{"compound": "Rb2Mg2InBr7", "space_group": "I4/mmm, #139", "method": "r²SCAN+rVV10", "cell volume per atom [Å^3/atom]": 31.4}
{"compound": "CaCuZn", "space_group": "Pmma", "method": "r2SCAN", "density of electronic states at εF [per eV per atom]": 0.50}
{"compound": "Ba3Si4As6", "space_group": "P21/m, #11", "method": "r²SCAN+rVV10", "minimum Si–As interatomic distance [Å]": 2.35, "minimum Ba–As interatomic distance [Å]": 3.22}
{"compound": "ordered TlBr0.25Cl0.75", "space_group": "Pmmm, #47", "method": "r²SCAN+rVV10", "hole effective mass along b [m₀]": 0.26, "mh* along a [m₀]": 0.66, "m*h,∥c [m₀]": 1.1}
{"compound": "Na3BaAs2", "space_group": "Immm, #71", "method": "r²SCAN+rVV10", "DOS effective mass md* of the conduction band [m₀]": 1.0, "effective density of states for electrons at T = 300 K [per cm³]": 2.5e+19, "energy offset of the second conduction band from the first [eV]": 0.40, "mh* [m₀]": 0.84, "m*_DOS,h [m₀]": 2.0, "effective valence band density of states (300 K) [per cm³]": 7.3e+19}
{"compound": "Na3Ni2ScO6", "space_group": "C2/m, #12", "method": "HSE06", "calculated smallest valence-to-conduction band separation at the same k-point [eV]": 2.39}
{"compound": "Mg2PdSn", "space_group": "P4/mmm, #123", "method": "r2SCAN", "C11 [GPa]": 92.2, "C12 [GPa]": 59.0, "C13 [GPa]": 57.9, "C33 [GPa]": 67.1, "C44 [GPa]": 20.9, "C66 [GPa]": 25.0}
{"compound": "ordered NaI0.8Br0.2", "space_group": "I4/mmm, #139", "method": "r²SCAN+rVV10", "cell volume per atom [Å^3/atom]": 31.4}